Relaxed structures from a DFT study of interstitial Li at the In core of the 90° Shockley partial in InP (F-43m)

They can include metastable forms and reference structures, such as a clean host or a free molecule. Learned potentials proposed many of the starting structures, and made any amorphous part.

The defect in the dipole's cell (In288LiP288, charge +1), relaxed in r2SCAN:
577
Lattice="20.4103 -20.5032 0.021 22.9027 20.5032 -0.0398 0 0 16.707" pbc="T T T"
P 11.419 -10.662 0.022
P 21.144 -7.271 0.001
P 28.304 -7.267 0
In 8.947 -6.368 0.016
In 23.555 -6.406 -0.001
In 30.704 -6.433 0.022
P 30.784 -3.867 0.008
P 37.692 -3.93 -0.001
P 8.846 -3.813 0.015
P 23.705 -3.843 -0.006
In 3.96 -2.978 0.006
Li 16.827 -1.238 0.031
In 1.103 0.427 0.002
In 8.169 0.409 0.034
P 36.875 2.937 -0.007
P 22.065 2.99 -0.012
In 17.376 3.91 -0.005
In 24.49 3.866 -0.014
P 17.442 6.448 0.003
P 24.598 6.42 -0.007
P 31.884 6.364 0.039
In 19.834 7.288 -0.006
In 27.02 7.267 -0.001
In 34.308 7.255 -0.007
P 12.647 9.793 -0.015
P 19.842 9.836 0.003
P 27.052 9.827 -0.006
In 15.041 10.628 0.031
In 22.238 10.696 -0.01
In 29.471 10.685 0.008
P 29.439 13.247 -0.015
P 22.182 13.252 -0.016
In 17.391 14.026 -0.004
In 24.587 14.106 -0.021
In 19.637 17.494 -0.032
P 3.528 -0.441 0.067
In 31.869 3.784 0.113
P 15.005 13.175 0.087
In 14.463 0.649 0.198
In 33.186 -3.088 0.288
P 33.932 -0.616 0.902
In 11.993 0.605 1.493
P 36.004 -0.628 1.743
P 12.737 -3.724 1.933
In 12.667 -6.307 2.035
P 30.052 -0.498 2.004
In 25.39 0.449 1.986
In 40.844 0.448 2.039
P 11.415 3.054 2.016
In 6.749 3.896 2.032
In 13.776 3.957 2.047
In 9.06 7.282 2.029
In 23.223 17.511 2.049
P 22.837 20.057 2.046
P 17.621 -17.506 2.089
In 20.032 -16.649 2.094
P 19.91 -14.094 2.092
P 27.08 -14.061 2.067
In 15.029 -13.267 2.098
In 22.318 -13.246 2.091
P 15.036 -10.684 2.094
P 22.287 -10.689 2.088
P 29.447 -10.68 2.076
In 31.857 -9.899 2.087
In 10.214 -9.765 2.116
In 17.462 -9.826 2.093
In 24.687 -9.827 2.088
P 31.845 -7.361 2.092
P 17.52 -7.251 2.1
P 24.724 -7.27 2.086
P 10.228 -7.177 2.103
In 19.958 -6.435 2.1
In 27.124 -6.425 2.084
P 20.136 -3.872 2.129
P 27.232 -3.866 2.076
P 5.219 -3.816 2.106
In 36.514 -3.141 2.102
In 15.245 -2.956 2.106
In 22.556 -2.974 2.086
In 29.628 -3.04 2.093
In 7.639 -2.913 2.141
P 15.885 -0.425 2.129
P 22.94 -0.429 2.055
In 4.775 0.431 2.132
P 4.387 2.976 2.071
P 18.509 2.996 2.083
P 25.709 2.994 2.061
In 35.544 3.722 2.079
In 28.166 3.827 2.071
In 20.908 3.864 2.086
P 35.507 6.32 2.069
P 21.006 6.416 2.085
P 28.243 6.393 2.081
P 13.838 6.484 2.082
In 30.677 7.241 2.132
In 16.244 7.268 2.093
In 23.408 7.285 2.084
P 16.245 9.811 2.114
P 23.437 9.842 2.082
P 30.705 9.822 2.096
In 18.635 10.665 2.093
In 25.848 10.7 2.081
P 18.585 13.216 2.094
P 25.811 13.261 2.071
In 20.97 14.087 2.076
In 28.226 14.128 2.077
P 20.836 16.642 2.057
In 34.225 -6.54 2.222
In 18.296 0.455 2.153
P 7.231 -0.376 2.254
P 33.033 2.886 2.25
P 34.166 -4.002 2.409
In 32.354 0.417 2.651
P 12.307 -0.424 3.859
In 28.831 0.43 4.035
In 37.083 0.427 3.992
In 11.627 -2.893 4.098
P 26.445 -0.439 4.125
P 39.561 -0.437 4.056
P 14.92 2.982 4.116
P 36.847 2.971 4.149
P 7.87 3.106 4.143
In 39.287 3.839 4.13
In 10.256 3.946 4.12
P 10.253 6.485 4.12
P 24.435 16.648 4.142
In 19.637 17.526 4.133
P 21.224 -17.519 4.181
In 23.624 -16.662 4.184
P 16.274 -14.104 4.18
P 23.505 -14.108 4.179
In 25.899 -13.253 4.173
In 18.695 -13.248 4.178
P 11.419 -10.679 4.195
P 18.676 -10.686 4.176
P 25.854 -10.701 4.174
In 28.25 -9.874 4.169
In 13.832 -9.772 4.174
In 21.094 -9.844 4.179
P 21.149 -7.285 4.183
P 28.25 -7.332 4.174
P 13.859 -7.185 4.154
In 30.662 -6.594 4.187
In 16.309 -6.377 4.189
In 23.553 -6.41 4.173
In 9.026 -6.239 4.196
P 30.643 -4.07 4.166
P 23.701 -3.852 4.174
P 37.703 -3.904 4.204
P 16.437 -3.808 4.203
P 9.059 -3.632 4.2
In 3.934 -2.99 4.185
In 18.902 -2.97 4.185
In 26.104 -2.986 4.164
P 3.533 -0.448 4.176
P 19.374 -0.442 4.249
In 1.129 0.433 4.151
In 14.677 0.426 4.229
In 21.805 0.442 4.181
P 29.357 2.949 4.182
P 22.091 2.991 4.166
In 17.311 3.839 4.169
In 24.51 3.862 4.155
P 17.407 6.393 4.179
P 24.617 6.422 4.164
P 31.879 6.353 4.243
In 34.309 7.236 4.164
In 12.649 7.294 4.171
In 19.803 7.254 4.173
In 27.037 7.284 4.166
P 12.64 9.831 4.174
P 19.827 9.807 4.176
P 27.08 9.852 4.164
In 15.049 10.616 4.211
In 22.223 10.679 4.17
In 29.502 10.734 4.175
P 22.173 13.235 4.163
P 29.507 13.315 4.159
In 17.393 14.044 4.188
In 24.575 14.094 4.157
In 31.851 3.774 4.333
P 15.026 13.154 4.264
In 8.347 0.589 4.383
In 32.929 -3.125 4.488
P 32.253 -0.635 5.127
In 10.829 0.593 5.658
P 30.173 -0.631 5.947
P 36.12 -0.502 6.136
In 40.815 0.433 6.147
In 29.588 -3.127 6.24
In 25.367 0.463 6.245
P 11.429 3.038 6.177
In 20.894 3.846 6.25
In 13.816 3.864 6.226
In 28.133 3.858 6.244
P 13.834 6.417 6.238
In 9.062 7.277 6.223
P 25.801 13.243 6.243
In 20.971 14.095 6.248
In 28.215 14.105 6.241
P 20.832 16.653 6.225
In 23.22 17.523 6.227
P 22.845 20.073 6.194
P 17.596 -17.517 6.262
In 20.015 -16.662 6.267
P 19.899 -14.104 6.269
P 27.08 -14.067 6.275
In 22.31 -13.257 6.269
In 15.07 -13.224 6.269
P 15.052 -10.656 6.257
P 22.279 -10.698 6.27
P 29.449 -10.68 6.261
In 31.852 -9.877 6.289
In 10.216 -9.768 6.282
In 17.479 -9.82 6.265
In 24.677 -9.835 6.26
P 17.532 -7.258 6.258
P 24.71 -7.28 6.264
P 31.845 -7.337 6.299
P 10.229 -7.18 6.279
In 27.112 -6.453 6.265
In 19.956 -6.411 6.263
In 12.667 -6.304 6.267
P 20.111 -3.854 6.255
P 27.196 -3.899 6.263
P 5.198 -3.845 6.263
P 12.738 -3.717 6.273
In 22.535 -2.978 6.258
In 36.507 -3.049 6.275
In 7.606 -2.92 6.268
In 15.239 -2.916 6.309
P 6.987 -0.433 6.317
P 22.961 -0.44 6.262
In 4.617 0.424 6.298
In 18.122 0.438 6.314
P 4.378 2.981 6.258
P 18.487 2.979 6.255
P 25.693 3.006 6.253
In 35.637 3.844 6.279
In 6.75 3.887 6.26
P 21.001 6.404 6.257
P 28.234 6.417 6.262
P 35.555 6.405 6.254
In 16.228 7.25 6.27
In 23.405 7.271 6.251
In 30.665 7.268 6.307
P 16.241 9.796 6.296
P 23.434 9.829 6.255
P 30.701 9.841 6.271
In 18.634 10.65 6.265
In 25.845 10.684 6.252
P 18.592 13.2 6.266
In 34.236 -6.53 6.367
P 15.664 -0.38 6.417
P 33.217 2.94 6.431
P 34.191 -3.986 6.485
In 33.842 0.464 6.823
P 10.569 -0.436 8.032
In 29.135 0.437 8.19
In 37.358 0.404 8.169
In 25.892 -13.205 8.347
P 25.873 -10.655 8.349
In 28.277 -9.822 8.346
P 13.893 -7.231 8.329
In 16.332 -6.4 8.35
P 16.487 -3.845 8.345
P 23.699 -3.84 8.348
In 18.932 -2.989 8.348
In 26.106 -2.96 8.342
In 11.262 -2.903 8.262
P 19.372 -0.456 8.339
P 39.743 -0.454 8.28
P 26.648 -0.433 8.258
In 21.775 0.445 8.326
P 36.875 2.936 8.346
P 7.93 2.982 8.324
P 22.076 2.991 8.341
P 29.393 2.978 8.31
P 15.003 3.106 8.333
In 10.288 3.895 8.277
In 17.376 3.907 8.346
In 24.494 3.87 8.339
In 39.289 3.852 8.324
P 10.253 6.441 8.301
P 24.601 6.423 8.346
In 12.653 7.25 8.326
In 19.834 7.287 8.347
In 34.306 7.252 8.347
P 12.648 9.79 8.339
P 27.053 9.829 8.347
In 22.237 10.696 8.343
P 29.439 13.248 8.339
P 22.182 13.252 8.338
In 17.391 14.026 8.349
In 24.587 14.106 8.332
P 24.452 16.661 8.315
In 19.637 17.494 8.322
P 21.213 -17.521 8.358
In 23.611 -16.662 8.362
P 16.278 -14.091 8.362
P 23.509 -14.103 8.357
In 18.699 -13.241 8.361
P 11.416 -10.667 8.376
P 18.674 -10.678 8.358
In 13.841 -9.802 8.353
In 21.09 -9.829 8.355
P 21.14 -7.266 8.355
P 28.305 -7.267 8.354
In 8.948 -6.367 8.37
In 23.55 -6.403 8.353
In 30.704 -6.432 8.375
P 30.786 -3.865 8.362
P 37.692 -3.93 8.352
P 8.848 -3.812 8.369
In 3.96 -2.978 8.36
P 3.528 -0.441 8.42
In 1.103 0.427 8.356
In 8.178 0.408 8.39
P 17.443 6.447 8.356
P 31.883 6.362 8.392
In 27.022 7.269 8.353
P 19.842 9.835 8.356
In 15.04 10.628 8.384
In 29.472 10.686 8.361
P 15.005 13.175 8.441
In 14.541 0.596 8.55
In 31.868 3.783 8.466
In 33.188 -3.088 8.641
P 33.931 -0.616 9.256
In 12.049 0.598 9.816
P 36.004 -0.628 10.096
P 12.75 -3.719 10.281
In 25.397 0.449 10.341
P 17.62 -17.506 10.443
In 20.031 -16.648 10.448
P 19.909 -14.094 10.447
P 27.08 -14.062 10.42
In 22.318 -13.247 10.443
P 15.035 -10.687 10.447
P 22.288 -10.69 10.438
P 29.448 -10.681 10.429
In 31.857 -9.899 10.439
In 17.463 -9.829 10.448
In 24.686 -9.826 10.441
P 31.845 -7.361 10.445
P 24.725 -7.27 10.437
In 19.946 -6.411 10.443
In 27.124 -6.424 10.437
In 12.668 -6.3 10.382
P 27.233 -3.865 10.425
P 20.103 -3.848 10.446
In 22.53 -2.969 10.43
In 29.628 -3.039 10.446
In 15.271 -2.932 10.403
P 30.05 -0.497 10.36
P 22.956 -0.429 10.405
In 18.285 0.433 10.444
In 40.844 0.448 10.393
P 4.388 2.976 10.424
P 11.423 3.04 10.367
P 18.511 2.986 10.431
P 25.713 2.995 10.414
In 35.544 3.721 10.433
In 28.168 3.828 10.425
In 6.75 3.895 10.385
In 13.782 3.945 10.394
In 20.904 3.861 10.431
P 35.506 6.318 10.422
P 21.007 6.414 10.437
P 28.244 6.394 10.434
P 13.84 6.476 10.434
In 9.062 7.28 10.382
In 16.243 7.268 10.443
In 23.408 7.285 10.436
P 23.437 9.842 10.435
P 30.706 9.823 10.449
In 18.635 10.665 10.445
In 25.848 10.701 10.435
P 18.585 13.216 10.447
P 25.811 13.261 10.425
In 20.97 14.087 10.429
In 28.226 14.128 10.43
P 20.836 16.642 10.411
In 23.222 17.511 10.403
P 22.837 20.057 10.4
In 15.028 -13.268 10.451
In 10.214 -9.763 10.469
P 17.518 -7.259 10.451
P 10.23 -7.176 10.456
P 5.22 -3.816 10.46
In 36.514 -3.141 10.456
In 7.64 -2.913 10.493
P 15.918 -0.448 10.462
In 4.777 0.43 10.485
In 30.678 7.242 10.485
P 16.245 9.811 10.467
In 34.226 -6.54 10.575
P 7.232 -0.376 10.607
P 33.033 2.885 10.604
P 34.167 -4.002 10.763
In 32.353 0.417 11.005
P 12.314 -0.417 12.214
In 37.083 0.428 12.346
In 11.632 -2.884 12.435
P 39.561 -0.437 12.41
In 28.831 0.431 12.392
P 21.224 -17.519 12.534
In 23.624 -16.662 12.536
P 16.274 -14.103 12.534
P 23.505 -14.108 12.532
In 25.899 -13.253 12.525
In 18.695 -13.248 12.534
P 11.42 -10.679 12.548
P 18.675 -10.685 12.533
P 25.854 -10.701 12.527
In 28.25 -9.874 12.521
In 13.832 -9.771 12.525
In 21.094 -9.844 12.526
P 21.149 -7.285 12.517
P 28.25 -7.332 12.526
P 13.859 -7.184 12.504
In 30.662 -6.594 12.539
In 16.308 -6.375 12.531
In 23.552 -6.41 12.522
In 9.028 -6.237 12.546
P 30.643 -4.07 12.518
P 23.701 -3.852 12.509
P 16.434 -3.806 12.532
In 3.935 -2.989 12.538
In 18.899 -2.97 12.521
In 26.104 -2.986 12.511
P 3.533 -0.448 12.528
P 26.444 -0.438 12.484
In 1.129 0.433 12.504
In 14.703 0.418 12.506
In 21.811 0.444 12.519
P 29.357 2.949 12.537
P 14.924 2.98 12.474
P 22.093 2.992 12.514
P 36.847 2.971 12.503
P 7.873 3.105 12.495
In 17.311 3.844 12.503
In 39.286 3.839 12.484
In 10.261 3.942 12.465
In 24.512 3.863 12.505
P 17.408 6.397 12.531
P 24.618 6.423 12.517
P 10.255 6.482 12.472
In 34.309 7.236 12.517
In 12.649 7.293 12.518
In 19.805 7.255 12.523
In 27.038 7.285 12.519
P 12.64 9.831 12.526
P 19.828 9.809 12.529
P 27.081 9.852 12.518
In 22.223 10.68 12.523
In 29.502 10.735 12.528
P 22.174 13.236 12.517
P 29.508 13.316 12.512
In 17.393 14.044 12.541
In 24.575 14.094 12.511
P 24.435 16.649 12.495
In 19.637 17.527 12.487
P 37.703 -3.904 12.558
P 9.062 -3.63 12.552
P 19.38 -0.442 12.563
P 31.879 6.353 12.597
In 15.049 10.615 12.564
P 15.026 13.154 12.618
In 8.35 0.588 12.735
In 31.851 3.774 12.687
In 32.929 -3.125 12.842
P 32.253 -0.635 13.482
In 10.834 0.595 14.006
P 30.174 -0.632 14.302
P 36.12 -0.502 14.49
In 40.815 0.433 14.5
P 11.428 3.04 14.531
P 22.845 20.073 14.547
P 17.597 -17.517 14.615
In 20.015 -16.662 14.621
P 19.9 -14.104 14.624
P 27.08 -14.067 14.627
In 22.31 -13.256 14.622
In 15.071 -13.222 14.622
P 15.052 -10.653 14.61
P 22.278 -10.697 14.619
P 29.449 -10.68 14.613
In 31.852 -9.877 14.641
In 10.216 -9.768 14.635
In 17.478 -9.815 14.619
In 24.677 -9.835 14.612
P 24.71 -7.28 14.615
P 10.229 -7.18 14.632
P 17.532 -7.247 14.609
In 27.113 -6.453 14.617
In 19.968 -6.435 14.605
In 12.666 -6.307 14.614
P 20.143 -3.877 14.569
P 27.195 -3.898 14.613
P 5.199 -3.845 14.617
P 12.725 -3.719 14.623
In 29.588 -3.128 14.592
In 22.562 -2.982 14.602
In 36.506 -3.049 14.629
In 7.607 -2.921 14.618
In 15.215 -2.934 14.613
P 22.946 -0.439 14.616
In 18.155 0.475 14.597
In 25.36 0.463 14.602
P 4.378 2.982 14.611
P 18.489 3.003 14.604
P 25.69 3.006 14.606
In 35.637 3.846 14.632
In 6.75 3.887 14.61
In 13.81 3.873 14.57
In 20.903 3.854 14.595
In 28.132 3.858 14.598
P 13.833 6.423 14.589
P 21.002 6.409 14.61
P 28.233 6.417 14.616
P 35.556 6.406 14.608
In 9.062 7.277 14.573
In 16.229 7.25 14.622
In 23.407 7.272 14.603
P 16.241 9.797 14.65
P 23.434 9.83 14.608
P 30.701 9.841 14.624
In 18.634 10.65 14.618
In 25.846 10.685 14.605
P 18.593 13.201 14.619
P 25.802 13.243 14.597
In 20.971 14.095 14.601
In 28.215 14.105 14.594
P 20.832 16.654 14.579
In 23.22 17.523 14.58
P 31.845 -7.337 14.652
In 34.236 -6.53 14.721
P 6.985 -0.434 14.667
In 4.615 0.424 14.651
In 30.664 7.268 14.661
P 34.19 -3.986 14.839
P 15.645 -0.358 14.763
P 33.218 2.941 14.785
In 33.843 0.465 15.177
P 10.563 -0.433 16.385
In 29.134 0.438 16.543
In 37.358 0.404 16.523
In 11.256 -2.898 16.616
P 39.743 -0.454 16.633
P 26.644 -0.432 16.613
In 10.282 3.9 16.626
P 21.214 -17.522 16.711
In 23.611 -16.66 16.715
P 16.278 -14.09 16.715
P 23.509 -14.101 16.71
In 18.699 -13.24 16.714
In 25.892 -13.204 16.7
P 18.675 -10.676 16.711
P 25.873 -10.655 16.702
In 13.846 -9.797 16.706
In 21.093 -9.835 16.709
In 28.277 -9.822 16.699
P 13.897 -7.219 16.682
In 16.339 -6.401 16.704
P 16.504 -3.809 16.7
In 19.053 -3.085 16.699
In 26.113 -2.961 16.696
P 19.326 -0.483 16.695
In 21.766 0.444 16.682
P 7.927 2.982 16.677
P 29.393 2.979 16.664
P 14.997 3.132 16.684
In 39.29 3.853 16.678
P 10.251 6.444 16.654
In 12.651 7.253 16.678
P 24.452 16.662 16.668
